DFT results

DFT-PBEsol run on Ge3Si (C2/m), +1.5% [100] uniaxial strain finished: volume = 22.4 Å³/atom
rev-vdW-DF2 run on Ca2Cl2Te (P-3m1) finished: theoretical smallest direct gap = 3.114 eV
PET-OMat-S (machine-learned potential) run on Co4Mn3 (I4mm) (remark: without LO-TO splitting) finished: highest zone-center phonon = 275 cm-1
hybrid DFT (HSE06) run on Ge2Rb2Se5 (P2_1/c) finished: formation energy = -0.80 eV/atom
r2SCANh run on In2Al4As5Bi (P3m1), -1.5% biaxial strain in the (0001) plane finished: theoretical smallest direct gap = 0.685 eV
DFT-PBEsol run on AgScZn6 (Cmmm), Cmmm-ordered finished: density of states within about 0.4 eV of the Fermi level = 0.423 states/eV per atom, energy relative to the P4/mmm order = 46.46 meV/atom
DFT (r2SCAN) run on AuCs2CuTe2 (C2/m) finished: electron effective mass = 0.34 m_e
HSE12s run on CoMo5 (C2/m) finished: theoretical band gap = 0.00 eV